First-principles data

1. Si3H8/C54-TiSi2(111) (Si termination, F precoverage 13.2 nm⁻²), 1.36 nm² cell: RPBE//rev-vdW-DF2 (remark: the same calculation in rev-vdW-DF2 missed its lab check on clean surfaces; the surface itself rearranges; the layer rearranges into a lower form than its reference; it may split as it lands; the layer has a lower arrangement that the search missed; the search may have missed a lower arrangement of the layer; may include a further rebuilding of the surface; the layer is metastable) adsorption energy E_ads (negative = bound) 0.26 eV
2. HBr on the bare nickel (100) surface, coverage 1.04 per nm², intact: vdW-DF2 (remark: the same calculation in r2SCAN+rVV10 missed its lab check; at best metastable, as a reacted form is lower in r2SCAN+rVV10) adsorption energy (negative if bound) -0.22 eV
3. WF6 adsorbate on a fluorinated wz-ZnO(0001) slab with 5.6 bridging F per nm², coverage 0.92 per nm², intact: r2SCAN+rVV10 (remark: not checked against measurements; the slab has an unscreened polarization field; at best metastable, as a reacted form is lower in r2SCAN+rVV10; a bond of the surface opens) adsorption energy (negative if bound) -1.15 eV
4. acetic acid adsorbed on graphite(0001), coverage 0.77 per nm², intact: r2SCAN+rVV10 adsorption energy (negative if bound) -0.36 eV
5. Ta(NMe2)5 adsorbed on bare β-Si3N4(0001), coverage 0.67 per nm², intact: HSE06-D3//r2SCAN+rVV10 (remark: not checked against measurements; the surface is metastable, as it has a lower form; at best metastable, as a reacted form is lower in r2SCAN+rVV10) adsorption energy (negative if bound) -4.43 eV
6. SiCl4 adsorbed on Si-terminated CoSi2(111) precovered with 5.4 Co per nm², 1.12 nm² cell: optB88-vdW//rev-vdW-DF2 (remark: the same calculation in rev-vdW-DF2 missed its lab check on clean surfaces) adsorption energy E_ads (negative = bound) -1.06 eV
7. EtOH adsorbed on bare amorphous HfO2, coverage 0.84 per nm², intact: rev-vdW-DF2//r2SCAN+rVV10 (remark: not checked against measurements; one small patch, and a learned potential made the glass; at best metastable, as a reacted form is lower in r2SCAN+rVV10) adsorption energy (negative if bound) -1.77 eV
8. Mo(CH2CHCHCH2)3 on Mo(110) with 9.1 preadsorbed CO per nm², 1.75 nm² cell: r2SCAN+rVV10//rev-vdW-DF2 (remark: the same calculation in rev-vdW-DF2 missed its lab check on clean surfaces; the program warned about an electronic state; includes a transfer of charge that depends on the cell, and is probably overstated) adsorption energy E_ads (negative = bound) -1.25 eV
9. atomic N adsorbed on bare Si(111), with adatoms and rest atoms (2×2), coverage 0.65 per nm²: ωB97M-V//r2SCAN+rVV10 (remark: the same calculation in r2SCAN+rVV10 missed its lab check) adsorption energy (negative if bound) -5.19 eV, binding energy relative to ½ N2 (negative = more stable than ½ N2) -0.18 eV
10. XeF2 adsorbed on hydroxylated β-Ga2O3(010) with 5.8 terminal OH and 5.8 bridging OH per nm², coverage 0.73 per nm², intact: RPBE-D3//r2SCAN+rVV10 (remark: not checked against measurements; at best metastable, as a reacted form is lower in r2SCAN+rVV10) adsorption energy (negative if bound) -0.53 eV
11. O2 adsorbed on InP(100)-(2×2), ending in P dimers with one H each, coverage 0.72 per nm², intact: rev-vdW-DF2//r2SCAN+rVV10 (remark: not checked against measurements; a bond of the surface opens) adsorption energy (negative if bound) -1.51 eV
12. ScI3_ad on the Al3Sc(111) facet terminated by both Al and Sc in the presence of 16.4 preadsorbed aluminum atoms per nm², 1.16 nm² cell: optB88-vdW//rev-vdW-DF2 (remark: the same calculation in rev-vdW-DF2 missed its lab check on clean surfaces; the surface itself rearranges) adsorption energy E_ads (negative = bound) -3.35 eV, E_ads − E_ads(clean surface), positive if weaker 0.30 eV